{"compound": "CoFe3Ni", "space_group": "No. 99", "system": "(110) surface plane, film thickness 5.2 Å", "method": "r²SCAN", "average DOS within approximately ±0.2 eV of the Fermi level [states/eV per atom]": 0.839, "spin polarisation near the Fermi level [%]": -64.99, "highest spin magnetic moment among all atomic sites [μB]": 3.165}
{"compound": "Be2Se5TeZn4", "space_group": "No. 8", "method": "PET-OMAD-S+D3(BJ) (machine-learned potential)", "polycrystalline shear modulus in the Voigt-Reuss-Hill approximation [GPa]": 30.83, "Hill Young's modulus EH [GPa]": 80.42, "max. Γ phonon freq. (computed cell) [cm^-1]": 513.0, "BeZn2Te3–BeZn2Se3 mixing energy (P3m1 endmembers as reference) [meV per atom]": 29.08, "Voigt-Reuss-Hill Poisson ratio ν_VRH": 0.304, "longitudinal sound velocity vl (polycrystalline) [km/s]": 4.526}
{"compound": "C54 titanium disilicide", "space_group": "No. 70", "system": "In_Ti defect, 1 out of 12", "method": "r2SCAN+SOC", "average DOS within approximately ±0.4 eV of the Fermi level [states/eV per atom]": 0.346}
{"compound": "Al3CoCu2Hf2Zr", "space_group": "No. 38", "system": "(010) surface plane, film thickness 22.3 Å", "method": "r²SCAN", "surface energy γ [J/m2]": 2.15}
{"compound": "indium arsenide", "system": "W_In defect, 1 out of 16", "method": "HSE", "remark": "doubtful: the moment doesn't fit the electron count, so bands are partly filled on this k-mesh", "net spin magnetic moment per cell [μB]": 1.25, "highest spin magnetic moment among all atomic sites [μB]": 0.915}
{"compound": "MgN2Zr", "space_group": "No. 141", "method": "PET-OMAD-S (machine-learned potential)", "average volume per atom [A^3/atom]": 11.3}
{"compound": "Ag3TiZn12", "space_group": "No. 123", "system": "In_Ag defect (site 1 of 2), 1 out of 6", "method": "r2SCAN+SOC", "average DOS within approximately ±0.4 eV of the Fermi level [states/eV per atom]": 0.326}
{"compound": "Co2Fe5NiPd2", "space_group": "No. 123", "method": "HSE", "remark": "doubtful: it relaxed to a cell whose proportions differ from the given one's by over 8%", "ΔHf [eV atom⁻¹]": -0.30}
{"compound": "Sr2Ni3", "space_group": "P-3m1", "system": "(10-10) surface, 7.0 Å film", "method": "r2SCAN+rVV10", "net magnetization [μ_B/atom]": 0.34}
{"compound": "Al3In4P7", "space_group": "No. 160", "system": "neutral Al_i defect, 42 atoms per supercell", "method": "r2SCAN+D3(BJ)-ATM", "remark": "doubtful", "calculated maximum bandgap in the neighbourhood of the Fermi energy [eV]": 0.391}
{"compound": "ErOs2Si2", "space_group": "No. 139", "system": "(100) surface plane, film thickness 4.1 Å", "method": "SCAN+rVV10", "spin polarisation near the Fermi level [%]": -1.81, "highest spin magnetic moment among all atomic sites [μB]": 2.990}
{"compound": "CuFe2Zr3", "system": "(110)-cut slab, approximately 9 Å thick, with Zn on the outermost Cu sites", "method": "HSE", "work function φ [eV]": 4.22}
{"compound": "Rh3NiAl4", "space_group": "P4/mmm", "system": "neutral Rh-on-Al antisite (8-fold site), 32-atom cell", "method": "BEEF-vdW", "average DOS within approximately ±0.4 eV of the Fermi level [states/eV per atom]": 0.488}
{"compound": "Sr2Rh3Sn", "space_group": "R-3m", "method": "WC", "average DOS within approximately ±0.4 eV of the Fermi level [states/eV per atom]": 0.675}
{"compound": "CuHg2AlTe4", "space_group": "Pmn21", "system": "Sn substituting for Al, 1 in 4", "method": "WC", "remark": "doubtful: it includes the strain energy of another functional's geometry", "energy of substitution [eV]": 1.18}
{"compound": "gadolinium sesquisulfide", "space_group": "No. 62", "system": "(001) surface plane, film thickness 7.5 Å", "method": "PET-OMat-S (machine-learned potential)", "surface energy γ [J/m2]": 0.63}
{"compound": "GeLa6Te5", "space_group": "No. 12", "system": "Cl_Te defect (site 3 of 3), 1 out of 15", "method": "PET-OMAD-S (machine-learned potential)", "energy of substitution [eV]": -0.35}
{"compound": "rubidium perrhenate", "space_group": "No. 88", "system": "(001) surface plane, film thickness 9.7 Å", "method": "SevenNet-0 (machine-learned potential)", "surface energy γ [J/m2]": 0.15}
{"compound": "Cd2S3Se2Zn3", "space_group": "No. 44", "system": "(100) surface plane, film thickness 6.0 Å", "method": "PET-OMAD-S+D3(BJ) (machine-learned potential)", "surface energy γ [J/m2]": 0.70}
{"compound": "HgSe6Zn5", "space_group": "No. 146", "system": "neutral Hg_Se defect (site 3 of 4), 24-atom supercell, elemental reference states", "method": "HSE", "remark": "doubtful: it includes the strain energy of another functional's geometry", "E_form [eV]": 4.60}
{"compound": "Cd3K2P4Sn", "space_group": "No. 8", "system": "(010) surface plane, film thickness 8.6 Å", "method": "HSE", "calculated electronic band gap [eV]": 1.15}
{"compound": "Co2PdPt3Si6", "space_group": "No. 25", "method": "PET-OMat-S (machine-learned potential)", "bulk modulus B [GPa]": 180}
{"compound": "AgAsCs2", "space_group": "No. 63", "method": "HSE", "remark": "doubtful: the result may have an error that comes from the set-up or the analysis", "Hill Young's modulus EH [GPa]": 15.95}
{"compound": "Co2InSn2Pb", "space_group": "Cmmm", "method": "r²SCAN", "Pb–neighbour distance averaged over the 4 closest atoms [angstrom]": 2.763}
{"compound": "AgAl2B2Na3S8", "space_group": "No. 5", "method": "r²SCAN", "harmonic mean of the directional hole effective masses [m0]": 1.177, "median ħω of optical transitions [eV]": 7.008}
{"compound": "Mg2Pb2Se3Te", "space_group": "P1", "system": "neutral Mg vacancy (next to 5 Se and 1 Te), 32-atom cell, from the pure elements", "method": "r2SCAN+SOC", "remark": "doubtful: it includes the strain energy of another functional's geometry", "E_form [eV]": 3.16}
{"compound": "6H-barium titanate", "system": "Zr_Ti defect (site 1 of 2), 1 out of 6", "experiment": "BaTiO3 (P4mm): band gap = 3.3 eV (n-type)", "method": "HSE", "calculated maximum bandgap in the neighbourhood of the Fermi energy [eV]": 3.442, "calculated occupied-unoccupied gap [eV]": 3.442}
{"compound": "Pd2Pt9V", "space_group": "No. 123", "method": "r²SCAN", "average DOS within approximately ±0.4 eV of the Fermi level [states/eV per atom]": 1.254}
{"compound": "HfPd5In4", "space_group": "P4/mmm", "system": "(110) surface, 4.7 Å film", "method": "HSE", "calculated electronic band gap [eV]": 0.00}
{"compound": "NiSiTi", "space_group": "No. 189", "system": "(10-10) surface plane, film thickness 15.7 Å", "method": "BEEF-vdW", "average DOS within approximately ±0.2 eV of the Fermi level [states/eV per atom]": 0.763}
{"compound": "B3CCo8", "space_group": "No. 12", "method": "GGA-PBEsol", "average volume per atom [A^3/atom]": 9.0}
{"compound": "GeLa2Ni2Si", "space_group": "No. 99", "method": "r2SCAN-L", "average DOS within approximately ±0.4 eV of the Fermi level [states/eV per atom]": 0.819}